First-principles data

When the 6-cation-layer rutile (P42/mnm) TiO2(110) slab in vacuum (dopants in the second cation layer: 2 In for Ti and 1 O vacancy in a bare 2×1 cell of 38 Å²) is calculated with r²SCAN+rVV10 (remark: not checked against measurements), the mean CN_eff(In) is 5.5, the average In bond length is 2.100 Å, the mean Bader charge qB of indium is 2.00 e, the shortest interatomic distance d(In–In) is 3.60 Å, the closest In-to-O-vacancy distance is 3.34 Å and the mean Δ(bond vector) far from dopants is 0.03 Å.
We ran r²SCAN+rVV10 on an unsupported (001) nanosheet comprising 6 cationic layers of m-ZrO2 (P21/c) ((2×1) slab cell, clean, 2 In-for-Zr substitution and 1 V_O per 54 Å² surface unit cell, dopants at the slab centre) (remark: not checked against measurements; the doped film is only metastable) and found that its mean CN_eff(In) is 5.55, its average In bond length is 2.147 Å, its mean Bader charge qB of indium is 1.96 e, its shortest interatomic distance d(In–In) is 3.54 Å, its closest In-to-O-vacancy distance is 2.09 Å and its mean Δ(bond vector) far from dopants is 0.14 Å.